DFT results

1. tetragonal ZrHfSiGeO8 [I-4m2]: DFT (PBE) E_f -2.8 eV/atom
2. orthorhombic Al2TaSc [Pmn2_1]: DFT (PBE) E_f -0.2 eV/atom
3. B2 ZnTi [Pm-3m]: DFT (PBE) E_f -0.2 eV/atom
4. tetragonal Cd5S2Se2Te [I-4m2]: r2SCAN+rVV10 (remark: doubtful: it includes the strain energy of another functional's geometry) E_f -0.7 eV/atom
5. 3R-TaS2 [R3m]: r2SCAN+D3(BJ) E_f -1.3 eV/atom; vs measured: TaS2 (phase not stated): formation enthalpy = -1.223 eV/atom (298.15 K)
6. monoclinic ordered Mg0.4Cd0.6O [Cm]: DFT (LDA) E_f -1.7 eV/atom
7. rhombohedral CdSnTe2 [R-3m]: SevenNet-0 (machine-learned potential) E_f -0.3 eV/atom
8. AuPTeI [Pmc21]: PET-OMat-S (machine-learned potential) E_f 0.0 eV/atom
9. CrSnTe3, ultrathin sheet: DFT (PBE) (remark: doubtful: it includes the strain energy of another functional's geometry) E_f -0.1 eV/atom
10. orthorhombic BiSeBr [Pnma]: DFT (PBEsol) E_f -0.6 eV/atom
11. cubic ordered Si0.375Ge0.625 [P-43m]: WC (remark: doubtful: it includes the strain energy of another functional's geometry) E_f 0.0 eV/atom
12. LiAgNb2N3F3 [C2]: SevenNet-0 (machine-learned potential) E_f -1.4 eV/atom
13. orthorhombic Sn2MgGe3O6 [Pmm2]: rVV10 E_f -1.5 eV/atom
14. orthorhombic Bi2HgSrBa [Ima2]: MACE-MPA-0 (machine-learned potential) E_f -0.7 eV/atom
15. hexagonal NiS: SevenNet-0 (machine-learned potential) E_f -0.3 eV/atom; vs measured: formation enthalpy = -92.8 kJ/mol (NiAs type, 298 K)
16. KAu4Ge2 [I4/mcm]: PET-OMAD-S (machine-learned potential) E_f -0.1 eV/atom
17. tetragonal ordered Sc0.5Al0.5N [P4/mmm]: DFT (r2SCAN) E_f -1.6 eV/atom
18. InAlSe3 [R32]: DFT (PBE) E_f -0.6 eV/atom
19. VSnSe4 [C2/m]: PBE+D3(BJ) E_f -0.4 eV/atom
20. trigonal Zn3MgS2Se2 [P3m1]: MACE-MPA-0 (machine-learned potential) E_f -0.9 eV/atom
21. orthorhombic Al6CuNi3Co2 [Pmm2]: DFT (PBE) (remark: doubtful: it includes the strain energy of another functional's geometry) E_f -0.5 eV/atom
22. hexagonal GaAl2Mn6MgAs3 [P-6m2]: DFT (LDA) (remark: doubtful: it includes the strain energy of another functional's geometry) E_f -0.1 eV/atom
23. BiSbSe3, sheet: WC (remark: doubtful: it includes the strain energy of another functional's geometry) E_f -0.3 eV/atom
24. monoclinic ordered GeAs0.5P0.5 [Cm], ultrathin sheet, 1L nanosheet: PET-OMAD-S+D3(BJ) (machine-learned potential) E_f 0.1 eV/atom
25. orthorhombic CaC2 [Cmcm]: DFT (PBEsol) (remark: doubtful: it includes the strain energy of another functional's geometry) E_f 0.0 eV/atom; vs measured: CaC2 (α): formation enthalpy = -62.8 kJ/mol (298 K)
26. tetragonal Ba4F4BrClI2 [I4mm]: PW91 (remark: doubtful: it includes the strain energy of another functional's geometry) E_f -3.1 eV/atom
27. cubic GaB3Sb4 [P-43m]: DFT (LDA) E_f 0.4 eV/atom
28. anti-NiAs-type NbN: MACE-MPA-0 (machine-learned potential) E_f -1.1 eV/atom; vs measured: NbN (phase not stated): formation enthalpy = -59 kcal/mol (298 K)
29. tetragonal Hf2CN [P4/mmm]: DFT (PBE) E_f -1.4 eV/atom
30. Sr5CaNb2O8 [I4/mmm]: DFT (PBEsol) E_f -2.3 eV/atom
31. HfZrO4 [P21/m]: DFT (PBEsol) E_f -3.6 eV/atom
32. monoclinic GaIn2As3 [Cc]: vdW-DF-C09 (remark: doubtful: it includes the strain energy of another functional's geometry) E_f -0.2 eV/atom